First-principles data

[the study of a defect (r2SCAN+rVV10, against HSE06's band edges)] TlTbS2 (space group R-3m), H_i: defect's formation energy in mid-gap, under the growth that favours it = 1.73 eV, formation energy of interstitial H⁺ at the valence-band top = 1.14 eV
[DFT-r2SCAN] BiHf15O32 (space group P1): formation energy = -3.6 eV per atom
[DFT-r2SCAN] CaTi6VN8 (space group Fm-3m): volume = 10 Å³ per atom
[DFT-r2SCAN] Hf6Pd16Ga7 (space group Fm-3m), (100) surface: surface energy = 1.6 J/m²